Calculated properties

transition-state theory on r2SCAN+rVV10 gives the reaction HfCl4 → HfCl3* + Cl* at a full inhibitor layer of hexafluoroacetylacetone (enol) (bound by Hhfac → C5HO2F6* + ½ H2; 2.0 per nm²), less one molecule per cell, on bare W(110) slab (1.48 nm² cell, gas at 10 Pa) (remark: not checked against measurements; with estimated vibrations) a log10(k_rev/s⁻¹) at 250 °C of 10.5 and a log10 of forward reaction events per site per second at 250 °C, disregarding the reverse reaction of 4.1. transition-state theory on optB88-vdW//r2SCAN+rVV10 gives the reaction O-H* + HfCl4 → O-HfCl3* + HCl on a-Al2O3 with a surface OH coverage of 7.2 per nm² (1.11 nm² cell, gas at 10 Pa) (remark: r2SCAN+rVV10 missed its lab check on sticking probabilities; one patch of a glass that a learned potential made; other bonds change too; the saddle may be that of another motion; the slab has a lower form) a log10(k_rev/s⁻¹) at 250 °C of 12.7 and a log10 of the reaction probability per impingement at T = 250 °C of 0.0. transition-state theory on rev-vdW-DF2//r2SCAN+rVV10 gives the reaction HfCp(NMe2)3 → C11H22HfN3* + H* (by C-H scission; HfCp(NMe2)3 = (cyclopentadienyl)tris(dimethylamido)hafnium) at a full inhibitor layer of CF3COOH (bound by CF3COOH → C2O2F3* + ½ H2; 6.1 per nm²) on bare Cu(111) slab (1.48 nm² cell, gas at 10 Pa) (remark: not checked against measurements; a higher saddle may lie on the way; a surface atom is drawn up, over an unknown barrier; an unconfirmed saddle; the inhibitors move aside, over an unknown barrier; with estimated vibrations) a log10(k_rev/s⁻¹) at 250 °C of 8.5 and a log10 of the reaction probability per impingement at T = 250 °C of -22.5. transition-state theory on r2SCAN+rVV10 gives the reaction HfCl4 → HfCl3* + Cl* on amorphous InGaZnO4 with 6.9 OH per nm² (1.16 nm² cell, gas at 10 Pa) (remark: this method missed its lab check on sticking probabilities; a lower path may exist; an unconfirmed saddle; one patch of a glass that a learned potential made; other bonds change too; the slab has a lower form; with estimated vibrations) a log10(k_rev/s⁻¹) at 250 °C of -1.1. transition-state theory on optB88-vdW//r2SCAN+rVV10 gives the reaction N-H* + Hf(OtBu)4 → N-Hf(OtBu)3* + tBuOH (Hf(OtBu)4 = tetrakis(tert-butoxo)hafnium) at a full inhibitor layer of butanal (bound by butanal → C4H8O*; 0.9 per nm²) on amorphous Si3N4 surface with 4.3 NH2 nm⁻² and 4.3 NH nm⁻² (1.16 nm² cell, gas at 10 Pa) (remark: not checked against measurements; an unconfirmed saddle; its edge-sharing tetrahedra may be unusually reactive; one patch of a glass that a learned potential made; the slab has a lower form; with estimated vibrations) a log10(k_rev/s⁻¹) at 250 °C of 7.7 and a log10 of the reaction probability per impingement at T = 250 °C of -0.6. transition-state theory on rev-vdW-DF2//r2SCAN+rVV10 gives the reaction MoF6 → MoF5* + F* (with one of the surface's O pulled off it and onto the Mo in the product's settled form) on amorphous HfO2 with 6.7 F per nm² (1.19 nm² cell, gas at 10 Pa) (remark: this method missed its lab check on sticking probabilities; one patch of a glass that a learned potential made; the slab has a lower form) a log10(k_rev/s⁻¹) at 250 °C of 3.6. transition-state theory on r2SCAN+rVV10 predicts that the reaction C2H3O2* + H2 → AcOH + H* at a full inhibitor layer of acetic acid (bound by AcOH → C2H3O2* + ½ H2; 7.6 per nm²) on bare Ru(0001) slab (1.57 nm² cell, gas at 10 Pa) (remark: this method missed its lab check on layers' densities and losses) has a log10(k_rev/s⁻¹) at 250 °C of 8.6, an Ea for desorption of the gaseous product (Arrhenius, 250 °C) of 1.02 eV, a log10(A_des / s⁻¹) for the gaseous product at 250 °C of 19.2, a log10 of the rate coefficient for desorption of the gaseous product in s⁻¹ at 250 °C of 9.5 and a log10 of the reaction probability per impingement at T = 250 °C of -15.2. transition-state theory on r2SCAN+rVV10 gives the reaction RuO4 → RuO3* + O* at a full inhibitor layer of butylamine (bound by BuNH2 → C4H10N* + ½ H2; 5.6 per nm²) on bare TiN(100) (1.78 nm² cell, gas at 10 Pa) (remark: not checked against measurements; an unconfirmed saddle; other bonds change too; the inhibitors move aside, over an unknown barrier; with estimated vibrations) a log10(k_rev/s⁻¹) at 250 °C of 11.7 and a log10 of the reaction probability per impingement at T = 250 °C of 0.0. transition-state theory on optB88-vdW//r2SCAN+rVV10 gives the reaction MoOF4 → MoOF3* + F* at a full inhibitor layer of acetylacetone (enol) (bound by Hacac → C5H7O2* + ½ H2; 3.3 per nm²) on bare Mo(110) slab (1.54 nm² cell, gas at 10 Pa) (remark: not checked against measurements; each molecule is taken to wait as the bound ion; from a constrained structure, not a true saddle; other bonds change too; the top may be a constrained point on the way into the layer; with estimated vibrations) a log10(k_rev/s⁻¹) at 400 °C of 3.6. transition-state theory on HSE06-D3(BJ)//r2SCAN+rVV10 gives the reaction Ru(cymene)(chd) → Ru(cymene)* + chd (with one of the surface's OH pulled off it and onto the Ru in the product's settled form; Ru(cymene)(chd) = (1,3-cyclohexadiene)(p-cymene)ruthenium) on Cu2O(100) with 5.6 bridging OH per nm² (a model of copper's native oxide) (1.43 nm² cell, gas at 10 Pa) (remark: r2SCAN+rVV10 missed its lab check on sticking probabilities; a higher saddle may lie on the way; a lower path may exist; the saddle may be that of another motion; with estimated vibrations) a log10(k_rev/s⁻¹) at 250 °C of 3.7 and a log10 of the reaction probability per impingement at T = 250 °C of -19.5. transition-state theory on HSE06-D3(BJ)//r2SCAN+rVV10 gives the reaction O-H* + MoCp2H2 → O-MoH(C5H5)2* + H2 (MoCp2H2 = bis(cyclopentadienyl)dihydridomolybdenum) on a-SiO2 with a surface OH coverage of 4.1 per nm² (1.45 nm² cell, gas at 10 Pa) (remark: r2SCAN+rVV10 missed its lab check on sticking probabilities; a higher saddle may lie on the way; one patch of a glass that a learned potential made; the reference surface relaxed to a lower form; the slab has a lower form; the surface rearranged as it relaxed) a log10(k_rev/s⁻¹) at 250 °C of -0.2 and a log10 of the reaction probability per impingement at T = 250 °C of -7.3. transition-state theory on r2SCAN+rVV10 gives the reaction MoCl5 → MoCl4* + Cl* at a full inhibitor layer of bis(dimethylamino)dimethylsilane (bound by SiMe2(NMe2)2 + H* → SiC4H12N* + C2H7N; 1.9 per nm²) on amorphous RuO2 film on Ru(0001) bearing 3.8 OH/nm² (model of the native oxide on Ru) (1.57 nm² cell, gas at 10 Pa) (remark: not checked against measurements; from a constrained structure, not a true saddle; one patch of a glass that a learned potential made; other bonds change too; with estimated vibrations) a log10(k_rev/s⁻¹) at 400 °C of 10.2.